Calculated properties

HSE gives Zn2SnGeN4 (space group Pmn21) a calculated band gap of 2.01 eV. r²SCAN+D3(BJ) gives CaRuAs (space group No. 129) (cell parameters taken from BaRuAs) a density of states within about 0.2 eV of the Fermi level of 0.598 states/eV per atom, an elastic constant C11 of 99.54 GPa, an elastic constant C12 of 14.55 GPa, an elastic constant C13 of -11.00 GPa, an elastic constant C33 of -9.84 GPa and an elastic constant C44 of 1.34 GPa. vdW-DF2 gives Zn4Be3Se3Te4 (space group No. 160) (remark: doubtful: it includes the strain energy of another functional's geometry) an energy of formation of -0.52 eV per atom. r²SCAN gives Zr2RuNiBi2 (space group No. 122) a shear modulus (Hill average) of 60.55 GPa, a Young's modulus (Hill average) of 156.7 GPa, an elastic constant C11 of 221.2 GPa, an elastic constant C12 of 79.55 GPa and an elastic constant C13 of 79.67 GPa. HSEsol gives ordered Hg0.75Zn0.25Te (space group No. 7) a calculated band gap of 0.27 eV. HSE predicts that LaOs2Ga2C (space group P4/mmm) has a volume of 16.1 Å³ per atom. PET-OMAD-S+D3(BJ) (machine-learned potential) gives Xe (xenon) (space group No. 225) a volume of 55.1 Å³ per atom. GAM gives W3RuS4 (space group No. 2) a density of states within about 0.4 eV of the Fermi level of 0.494 states/eV per atom. GGA-PBEsol predicts that Zr2FeCo2 (space group No. 71) has an energy of formation of -0.29 eV per atom. GGA-PBEsol predicts that Sc3Pt2Ga (space group No. 71) (biaxial ε∥ = +1%, (010) plane) has a volume of 18.5 Å³ per atom. HSE predicts that NaLaIn2Cl6 (space group No. 146) has a mean electron mass of 0.79 electron masses. EV93 predicts that SrPb2Te3 (space group Immm) has a mean electron mass of 0.18 electron masses. r²SCAN predicts that V4AlB5 (space group No. 38) (pressurized to 1.5 GPa) has a longest distance from V to its first shell of neighbours of 2.370 Å and a change in volume of -0.666 %. r²SCAN predicts that Hf2ZnAl (space group No. 123) has a density of 10.30 g/cm³, a mean distance to the nearest neighbour of 2.908 Å, a lattice constant a of 3.008 Å, a lattice constant c of 8.006 Å and a shortest distance from Zn to another atom of 2.895 Å. HSE gives tetragonal barium zirconium sulfide a density of 4.351 g/cm³, a mean distance to the nearest neighbour of 2.663 Å, a lattice constant a of 6.972 Å, a lattice constant c of 10.20 Å and a mean distance from the S site to its 2 nearest neighbours of 2.533 Å. HSEsol predicts that Tm2O2Se (thulium oxyselenide) (space group No. 164) (remark: doubtful) has a calculated band gap of 2.04 eV. optB88-vdW gives CoB (space group Pnma) (remark: doubtful: the average over energy may be far from the value at the Fermi level itself, and can even change the other way) a density of states within about 0.2 eV of the Fermi level of 0.204 states/eV per atom. r²SCANh gives zircon-type scandium vanadate (-1.2% axial strain in the [001] direction) an onset of strong absorption (10 per μm) of 4.818 eV, a reflectance at 589 nm of 14.54 %, a refractive index at 589 nm of 2.232, an extinction coefficient at 589 nm of 0.000, a refractive index at 193 nm of 2.561 and an extinction coefficient at 193 nm of 0.964. PET-OMat-S (machine-learned potential) predicts that KCaSbCl6 (space group No. 149) has a volume of 33.4 Å³ per atom. PET-MAD-S 1.6 (machine-learned potential) gives LiMgIr4Sn4 (space group No. 25) (biaxial ε∥ = -0.75%, (001) plane) an energy relative to the unstrained cell of 1.157 meV/atom and a mean in-plane stress, positive in tension of -1.371 GPa. GGA-PBEsol gives K2CdGeO4 (space group No. 82) a mean electron mass of 0.39 electron masses. MACE-MPA-0 (machine-learned potential) predicts that CrCu5P (space group No. 123) (remark: not the ground state) has a shear modulus (Hill average) of 38.24 GPa, a Young's modulus (Hill average) of 103.8 GPa, an elastic constant C11 of 147.2 GPa, an elastic constant C12 of 103.0 GPa, an elastic constant C13 of 106.5 GPa and an elastic constant C33 of 158.8 GPa. WC gives ZnCN2 (zinc cyanamide) (space group No. 166) an energy of formation of -0.11 eV per atom. HSE06@PBE predicts that Ga2InP3 (space group No. 156) has a calculated band gap of 1.67 eV. HSE gives Na2CdBr4 (space group No. 65) (ε = -2.25% along [001], all other strain components zero) a calculated band gap of 4.38 eV. HSE predicts that hexagonal lithium peroxide (+1.5% axial strain in the [1-100] direction) has a mean electron mass of 0.84 electron masses. PET-OMAD-S+D3(BJ) (machine-learned potential) predicts that InSbSSe2 (space group No. 156) (+1% axial strain in the [11-20] direction) has an energy relative to the unstrained cell of 0.555 meV/atom and a uniaxial stress, positive in tension of 0.742 GPa. r²SCAN gives VNi5Cu2 (space group No. 139) an energy of formation of -0.10 eV per atom. HISS+SOC predicts that C12F8N4S2 (space group No. 12) has a calculated smallest direct gap of 1.720 eV. rVV10 predicts that C7H5Bi (space group No. 7) has a calculated band gap of 1.07 eV. WC predicts that PbSe2 (lead diselenide) (space group No. 225) has a density of states within about 0.2 eV of the Fermi level of 1.360 states/eV per atom and a mean Fermi velocity of 3.765 10⁵ m/s. SG4 gives InAl3P2Sb2 (space group Cmm2) a hole mass (harmonic mean over directions) of 0.321 m_e, a shear modulus (Hill average) of 30.62 GPa, a Young's modulus (Hill average) of 79.33 GPa, a Poisson's ratio (Hill average) of 0.296 and a Vickers hardness (empirical estimate) of 4.623 GPa.